{"compound": "isolated Ti adatom on Zr(0001) at an A step (square microfacet)", "method": "RPBE", "remark": "the same calculation in r2SCAN+rVV10 missed its lab check on barriers; functionals disagree on its spin; the slab's magnetism may be an artefact", "barrier for descending the step by a hop, from its upper edge [eV]": 0.547, "barrier for descending the step by exchange, from its upper edge [eV]": 0.383}